Crystal & System & Method & Remark & Result \\
\hline
Si-alloyed polar Pca2₁ ZrO$_2$ with Si on 6.25% of cation sites & (111) film, -2% biaxial strain, one Zr$_{30}$Si$_2$O$_{64}$ SQS, lowest-barrier unconstrained switching path found, 32 f.u. & HSE06 on r2SCAN+rVV10 geometries & not checked against measurements; the polar phase is strongly distorted; may be too low & switching barrier 73.9 meV per formula unit \\
cation-deficient wurtzite Zn$_{0.67}$Mg$_{0.33}$O with 2.08% of cation sites vacant to compensate Sn on 2.08% of cation sites & zero external stress, single Zn$_{30}$Mg$_{16}$SnO$_{48}$ SQS cell, concerted ferroelectric switching via layered hexagonal geometry & r2SCAN+rVV10 & not checked against measurements & switching barrier 20.8 meV per formula unit; energy of the reversed state relative to the start, with the dopants left in place 2.2 meV per formula unit; spontaneous polarization (half the charge switched along c) 72.8 μC/cm² \\